According to r2SCAN, the (010) surface of Ti2ZnN (Cmcm) (remark: on (010), next to Ti and Zn) has a r2SCAN NH3* dissociation barrier of 0.92 eV, an activation barrier E_a for dissociative adsorption of NH3(g) calculated with the r2SCAN functional of 0.37 eV, a r2SCAN final-state (FS) energy of NH3 split into neighbouring adsorbates of -0.91 eV and an E_TS(NH3 dissociation, r²SCAN) of 0.37 eV.

According to r2SCAN, intermetallic Fe2Ni3 (3 1 -1) (C2/m, #12) has a surface energy per unit area of 2.2 J m⁻².